formula	symmetry	functional	electronic density of states near the Fermi level (within about 0.4 eV) [states/eV per atom]	excess enthalpy over a mechanical mixture of P4/mmm V2MoCr and P4/mmm V2MoMn [meV/atom]
intermetallic V6Mo3MnCr2	#65	HISS	0.568	-1.960